{"compound": "the reaction CH3CH(CH2)OH* → CH3C(CH2)OH* + H* on Cu(111)", "method": "harmonic transition-state theory on r2SCAN+rVV10//rev-vdW-DF2", "remark": "the same calculation in rev-vdW-DF2 missed its lab check on barriers", "base-10 logarithm of the forward reaction rate constant in s⁻¹ at 200 °C": 7.2, "base-10 logarithm of the forward reaction rate constant in s⁻¹ at 300 °C": 8.3, "base-10 logarithm of the forward reaction rate constant in s⁻¹ at 400 °C": 9.1, "log10 of the backward rate constant in site⁻¹ s⁻¹ at 300 °C and unit coverages": 5.3}
{"compound": "elementary step SiFI2* + * → SiFI* + I* on NiSi2(111) with Si termination", "method": "harmonic transition-state theory on rev-vdW-DF2", "remark": "this method missed its lab check on barriers", "base-10 logarithm of the forward reaction rate constant in s⁻¹ at 200 °C": 6.2, "base-10 logarithm of the forward reaction rate constant in s⁻¹ at 300 °C": 7.3, "base-10 logarithm of the forward reaction rate constant in s⁻¹ at 400 °C": 8.1, "log10 of the backward rate constant in site⁻¹ s⁻¹ at 300 °C and unit coverages": 6.4}
{"compound": "dissociation of adsorbed CH3CH(CH2)CH3 into CH3C(CH2)CH3* and H* on Al-terminated θ-CuAl2(001)", "method": "harmonic transition-state theory on rev-vdW-DF2", "remark": "this method missed its lab check on barriers", "base-10 logarithm of the forward reaction rate constant in s⁻¹ at 200 °C": 4.7, "base-10 logarithm of the forward reaction rate constant in s⁻¹ at 300 °C": 6.2, "base-10 logarithm of the forward reaction rate constant in s⁻¹ at 400 °C": 7.2, "log10 of the backward rate constant in site⁻¹ s⁻¹ at 300 °C and unit coverages": 7.7}
{"compound": "dissociation of adsorbed SiF2I2 into adsorbed SiFI2 and an adsorbed F atom on Si-terminated PtSi(011) (axes b < a < c)", "method": "harmonic transition-state theory on r2SCAN+rVV10//rev-vdW-DF2", "remark": "the same calculation in rev-vdW-DF2 missed its lab check on barriers; a lower path, on which other bonds change too, may exist; further bonds break past the saddle", "base-10 logarithm of the forward reaction rate constant in s⁻¹ at 200 °C": 5.1, "base-10 logarithm of the forward reaction rate constant in s⁻¹ at 300 °C": 6.4, "base-10 logarithm of the forward reaction rate constant in s⁻¹ at 400 °C": 7.4, "log10 of the backward rate constant in site⁻¹ s⁻¹ at 300 °C and unit coverages": -7.1, "common logarithm of the reaction probability per molecule striking the surface from the gas at 300 °C": -6.2}
{"compound": "surface step cyclo[CH(SiI3)CHCHCHCH]* → (Cp)* + SiI3* on the Si-terminated C54-TiSi2(111) surface", "method": "harmonic transition-state theory on rev-vdW-DF2", "remark": "this method missed its lab check on barriers; a lower path, on which other bonds change too, may exist", "base-10 logarithm of the forward reaction rate constant in s⁻¹ at 200 °C": 6.1, "base-10 logarithm of the forward reaction rate constant in s⁻¹ at 300 °C": 7.6, "base-10 logarithm of the forward reaction rate constant in s⁻¹ at 400 °C": 8.6, "common logarithm of the reaction probability per molecule striking the surface from the gas at 300 °C": -4.0}
{"compound": "reaction cyclo[C(CH2CH3)(Si)CHCHCHCH]* → (EtCp)* + Si* on Si-terminated CoSi2(111)", "method": "harmonic transition-state theory on r2SCAN+rVV10//rev-vdW-DF2", "remark": "the same calculation in rev-vdW-DF2 missed its lab check on barriers", "base-10 logarithm of the forward reaction rate constant in s⁻¹ at 200 °C": 3.6, "base-10 logarithm of the forward reaction rate constant in s⁻¹ at 300 °C": 5.2, "base-10 logarithm of the forward reaction rate constant in s⁻¹ at 400 °C": 6.3, "log10 of the backward rate constant in site⁻¹ s⁻¹ at 300 °C and unit coverages": 5.2}
{"compound": "the reaction W((CH3)3CN)2(N(CH3)2)* → W((CH3)3CN)2* + N(CH3)2* on W(110)", "method": "harmonic transition-state theory on optB88-vdW//rev-vdW-DF2", "remark": "the same calculation in rev-vdW-DF2 missed its lab check on barriers", "base-10 logarithm of the forward reaction rate constant in s⁻¹ at 200 °C": 2.4, "base-10 logarithm of the forward reaction rate constant in s⁻¹ at 300 °C": 4.1, "base-10 logarithm of the forward reaction rate constant in s⁻¹ at 400 °C": 5.4, "log10 of the backward rate constant in site⁻¹ s⁻¹ at 300 °C and unit coverages": -0.9}
{"compound": "the reaction H2O* + Cl* → HCl* + OH* on Si-terminated tetragonal WSi2(112)", "method": "harmonic transition-state theory on rev-vdW-DF2", "remark": "this method missed its lab check on barriers; a lower minimum lies just before the saddle", "200 °C forward rate constant per site at unit coverages, log10(k/s⁻¹)": 10.3, "300 °C forward rate constant per site at unit coverages, log10(k/s⁻¹)": 10.5, "400 °C forward rate constant per site at unit coverages, log10(k/s⁻¹)": 10.7}
{"compound": "Zn(C2H5)F* → Zn(C2H5)* + F* on Ir(111)", "method": "harmonic transition-state theory on rev-vdW-DF2", "remark": "this method missed its lab check on barriers; no saddle was found on the path", "base-10 logarithm of the forward reaction rate constant in s⁻¹ at 200 °C": 11.0, "base-10 logarithm of the forward reaction rate constant in s⁻¹ at 300 °C": 11.5, "base-10 logarithm of the forward reaction rate constant in s⁻¹ at 400 °C": 11.8, "common logarithm of the reaction probability per molecule striking the surface from the gas at 300 °C": 0.0}
{"compound": "reaction Mo(Cp)* + H* → Mo* + CpH* on Mo(110)", "method": "harmonic transition-state theory on optB88-vdW//rev-vdW-DF2", "remark": "the same calculation in rev-vdW-DF2 missed its lab check on barriers; the saddle is only one stage's, and another may be higher; the barrier may be far too high, as the path may not begin at the reactant's lowest pose; DFT didn't follow the whole path", "200 °C forward rate constant per site at unit coverages, log10(k/s⁻¹)": 2.5, "300 °C forward rate constant per site at unit coverages, log10(k/s⁻¹)": 4.3, "400 °C forward rate constant per site at unit coverages, log10(k/s⁻¹)": 5.5, "log10 of the backward rate constant in site⁻¹ s⁻¹ at 300 °C and unit coverages": 10.6}
{"compound": "the reaction CH3CO* → CH3* + CO* on Rh(211)", "method": "harmonic transition-state theory on r2SCAN+rVV10//rev-vdW-DF2", "remark": "the same calculation in rev-vdW-DF2 missed its lab check on barriers; the slab's lower magnetic state isn't used", "base-10 logarithm of the forward reaction rate constant in s⁻¹ at 200 °C": 4.9, "base-10 logarithm of the forward reaction rate constant in s⁻¹ at 300 °C": 6.3, "base-10 logarithm of the forward reaction rate constant in s⁻¹ at 400 °C": 7.3, "log10 of the backward rate constant in site⁻¹ s⁻¹ at 300 °C and unit coverages": -1.0}
{"compound": "reaction Ru(CH2CHCHCH2)(PhEt)* → Ru(cyclo[C(CHCH3)CHCHCHCHCH])(CH2CHCHCH2)* + H* on Ru(0001) precovered with 3.8 NH per nm²", "system": "1.59 nm² cell, PhEt: ethylbenzene", "method": "harmonic transition-state theory on rev-vdW-DF2", "remark": "this method missed its lab check on clean surfaces' barriers; may be too fast, as any rise to the separated fragments isn't counted", "base-10 logarithm of the forward reaction rate constant in s⁻¹ at 200 °C": 13.0, "base-10 logarithm of the forward reaction rate constant in s⁻¹ at 300 °C": 13.0, "base-10 logarithm of the forward reaction rate constant in s⁻¹ at 400 °C": 13.0, "log10 of the reactive sticking probability at 300 °C, assuming no blocking by the layer": 0.0}
{"compound": "H-elimination step cyclo[CH2CH2CH2CH2CH2]* → cyclo[CH2CH2CH2CH2CH]* + H* on a CoAl(110) slab with Al/Co termination", "method": "harmonic transition-state theory on RPBE//rev-vdW-DF2", "remark": "the reactant is unbound in this method, so this means little", "base-10 logarithm of the forward reaction rate constant in s⁻¹ at 200 °C": 5.1, "base-10 logarithm of the forward reaction rate constant in s⁻¹ at 300 °C": 6.4, "base-10 logarithm of the forward reaction rate constant in s⁻¹ at 400 °C": 7.4}
{"compound": "reaction Al(CH3CH(CH2)CH3)2(CH2CHCH2)* → Al(CH3CH(CH2)CH3)2* + CH2CHCH2* on Al/Rh-terminated RhAl(110)", "method": "harmonic transition-state theory on RPBE//rev-vdW-DF2", "remark": "a bond is so stretched that an adsorbate may be little more than its pieces; the barrier may be far too high, as the path may not begin at the reactant's lowest pose; the path may not begin at the reactant's pose; no saddle was found on the path", "base-10 logarithm of the forward reaction rate constant in s⁻¹ at 200 °C": 7.3, "base-10 logarithm of the forward reaction rate constant in s⁻¹ at 300 °C": 8.3, "base-10 logarithm of the forward reaction rate constant in s⁻¹ at 400 °C": 9.1}
{"compound": "elementary step SiBr2Cl2* + * → SiBr2Cl* + Cl* on NbSi2(10-12) with Si termination", "method": "harmonic transition-state theory on r2SCAN+rVV10//rev-vdW-DF2", "remark": "the same calculation in rev-vdW-DF2 missed its lab check on barriers; a lower path, on which other bonds change too, may exist", "base-10 logarithm of the forward reaction rate constant in s⁻¹ at 200 °C": 7.6, "base-10 logarithm of the forward reaction rate constant in s⁻¹ at 300 °C": 8.5, "base-10 logarithm of the forward reaction rate constant in s⁻¹ at 400 °C": 9.1, "log10 of the backward rate constant in site⁻¹ s⁻¹ at 300 °C and unit coverages": -2.8, "common logarithm of the reaction probability per molecule striking the surface from the gas at 300 °C": -4.7}
{"compound": "the reaction Co(Me-amd)* + O* → Co(CH3NC(CH3)NCH2)* + OH* on Co(0001)", "system": "Me-amd: N,N'-dimethylacetamidinate", "method": "harmonic transition-state theory on r2SCAN+rVV10//rev-vdW-DF2", "remark": "the same calculation in rev-vdW-DF2 missed its lab check on barriers", "200 °C forward rate constant per site at unit coverages, log10(k/s⁻¹)": -0.4, "300 °C forward rate constant per site at unit coverages, log10(k/s⁻¹)": 1.9, "400 °C forward rate constant per site at unit coverages, log10(k/s⁻¹)": 3.5, "log10 of the backward rate constant in site⁻¹ s⁻¹ at 300 °C and unit coverages": -2.2}
{"compound": "reaction Ti(N(CH3)2)N* + H* → TiN* + HN(CH3)2* on N/Ti-terminated TiN(100)", "method": "harmonic transition-state theory on rev-vdW-DF2", "remark": "this method missed its lab check on barriers; the saddle is only one stage's, and another may be higher; DFT didn't follow the whole path", "200 °C forward rate constant per site at unit coverages, log10(k/s⁻¹)": 0.1, "300 °C forward rate constant per site at unit coverages, log10(k/s⁻¹)": 2.4, "400 °C forward rate constant per site at unit coverages, log10(k/s⁻¹)": 4.0, "log10 of the backward rate constant in site⁻¹ s⁻¹ at 300 °C and unit coverages": 9.0}
{"compound": "the reaction CH3C(CH3)CH3* → CH3C(CH2)CH3* + H* on Mo/N-terminated β-Mo2N(001)", "method": "harmonic transition-state theory on r2SCAN+rVV10//rev-vdW-DF2", "remark": "the same calculation in rev-vdW-DF2 missed its lab check on barriers", "base-10 logarithm of the forward reaction rate constant in s⁻¹ at 200 °C": 9.8, "base-10 logarithm of the forward reaction rate constant in s⁻¹ at 300 °C": 10.4, "base-10 logarithm of the forward reaction rate constant in s⁻¹ at 400 °C": 10.9, "log10 of the backward rate constant in site⁻¹ s⁻¹ at 300 °C and unit coverages": 5.8}
{"compound": "the reaction Ir(CH3C(CH2)CH3)(CO)3* → Ir(CO)3* + CH3C(CH2)CH3* on Al/Ir-terminated IrAl(110)", "method": "harmonic transition-state theory on r2SCAN+rVV10//rev-vdW-DF2", "remark": "the same calculation in rev-vdW-DF2 missed its lab check on barriers; no saddle, and the path may rise further", "base-10 logarithm of the forward reaction rate constant in s⁻¹ at 200 °C": 11.0, "base-10 logarithm of the forward reaction rate constant in s⁻¹ at 300 °C": 11.3, "base-10 logarithm of the forward reaction rate constant in s⁻¹ at 400 °C": 11.6, "log10 of the backward rate constant in site⁻¹ s⁻¹ at 300 °C and unit coverages": 6.4}
{"compound": "Al(CH3)F2* → Al(CH3)F* + F* on Al/Ni-terminated NiAl(110)", "method": "harmonic transition-state theory on optB88-vdW//rev-vdW-DF2", "remark": "the same calculation in rev-vdW-DF2 missed its lab check on barriers", "base-10 logarithm of the forward reaction rate constant in s⁻¹ at 200 °C": 5.8, "base-10 logarithm of the forward reaction rate constant in s⁻¹ at 300 °C": 7.1, "base-10 logarithm of the forward reaction rate constant in s⁻¹ at 400 °C": 8.0, "log10 of the backward rate constant in site⁻¹ s⁻¹ at 300 °C and unit coverages": 12.3, "common logarithm of the reaction probability per molecule striking the surface from the gas at 300 °C": 0.0}
{"compound": "reaction CO* → C* + O* on Al-terminated γ-TiAl(110)", "method": "harmonic transition-state theory on rev-vdW-DF2", "remark": "this method missed its lab check on barriers", "base-10 logarithm of the forward reaction rate constant in s⁻¹ at 200 °C": 9.3, "base-10 logarithm of the forward reaction rate constant in s⁻¹ at 300 °C": 9.9, "base-10 logarithm of the forward reaction rate constant in s⁻¹ at 400 °C": 10.3, "log10 of the backward rate constant in site⁻¹ s⁻¹ at 300 °C and unit coverages": -7.2, "common logarithm of the reaction probability per molecule striking the surface from the gas at 300 °C": 0.0}
{"compound": "scission of surface-bound CH3NH into surface-bound CH3 and NH on the Ni/Si termination of NiSi(111)", "method": "harmonic transition-state theory on rev-vdW-DF2", "remark": "this method missed its lab check on barriers", "base-10 logarithm of the forward reaction rate constant in s⁻¹ at 200 °C": -7.3, "base-10 logarithm of the forward reaction rate constant in s⁻¹ at 300 °C": -3.8, "base-10 logarithm of the forward reaction rate constant in s⁻¹ at 400 °C": -1.3, "log10 of the backward rate constant in site⁻¹ s⁻¹ at 300 °C and unit coverages": -11.9}
{"compound": "elementary step CH3F* + * → CH3* + F* on Al3Ta(110) with Al termination", "method": "harmonic transition-state theory on RPBE//rev-vdW-DF2", "base-10 logarithm of the forward reaction rate constant in s⁻¹ at 200 °C": 8.1, "base-10 logarithm of the forward reaction rate constant in s⁻¹ at 300 °C": 9.0, "base-10 logarithm of the forward reaction rate constant in s⁻¹ at 400 °C": 9.6, "log10 of the backward rate constant in site⁻¹ s⁻¹ at 300 °C and unit coverages": -10.0, "common logarithm of the reaction probability per molecule striking the surface from the gas at 300 °C": -6.4}
{"compound": "*Ti(C2H4)(CH3)Cl2 → *Ti(CH3)Cl2 + *C2H4 on the Al-terminated (110) facet of Al3Ti", "method": "harmonic transition-state theory on rev-vdW-DF2", "remark": "this method missed its lab check on barriers", "base-10 logarithm of the forward reaction rate constant in s⁻¹ at 200 °C": 7.6, "base-10 logarithm of the forward reaction rate constant in s⁻¹ at 300 °C": 8.7, "base-10 logarithm of the forward reaction rate constant in s⁻¹ at 400 °C": 9.4, "log10 of the backward rate constant in site⁻¹ s⁻¹ at 300 °C and unit coverages": 12.1}